Simulation summary

Crystal	Space group	Theory	Result
CaZnAl	#62	r²SCAN	elastic constant (C11) 103 GPa; elastic constant (C12) 21.0 GPa; elastic constant (C13) 29.4 GPa; elastic constant (C22) 101 GPa; elastic constant (C23) 43.4 GPa; elastic constant (C33) 82.9 GPa
C17H23Cl2N3O2Zn	#1	r2SCAN+SOC	valence spin splitting 5 meV; conduction spin splitting 0.00 meV
Sr2GaAlSe5	#36	r2SCAN+rVV10	electrons per atom (filled shells, Ga 4s) 1.0; band centre from the valence band top (filled shells, Ga 4s) -7.11 eV; electrons per atom (filled shells, Ga 4p) 1.8; electrons per atom (filled shells, Al 3p) 1.7; electrons per atom (filled shells, Se 4p) 4.9; band centre from the valence band top (filled shells, Se 4p) -2.02 eV
PtInGe	#166	r²SCAN	nearest neighbours (Pt–Ge) 2.54 Å; nearest neighbours (Pt–In) 2.76 Å
NaBrF6	#148	r²SCAN	formation energy -1.50 eV/atom
Na3Cd2SbO6	C2/m	r²SCAN	volume 12.6 Å³/atom
FeCo2	#139	r²SCAN	resistivity times mean free path along worst axis 9.06 ×10⁻¹⁶ Ω m²; spin polarisation of current 64 %
K2FeVS4	#70	r2SCAN+rVV10 shifted to the HSE06 gap	refractive index at 589 nm (along a) 2.96; refractive index at 589 nm (along b) 2.28; refractive index at 589 nm (along c) 2.20
V4O3F5	Cm	r2SCAN+U	other spins edge below the valence band top 3.41 eV; other spins edge above the conduction band bottom 1.67 eV
Na2Cr2AsS6	#12	r²SCAN	magnetisation 0.27 T
NdTe	#225	r2SCAN+rVV10	mean Bader basin volume (Nd) 22.4 Å³; mean Bader basin volume (Te) 41.0 Å³
CoRh2TeO8	#65	r2SCAN+U	states at Fermi level with spin-orbit coupling 0.05 per eV per atom